compound	symmetry	system	theory	longest P bond length in the first coordination shell [angstrom]	volume change [%]
Al5P2As2Sb	Imm2	at 2 GPa	DFT (r2SCAN)	2.386	-2.448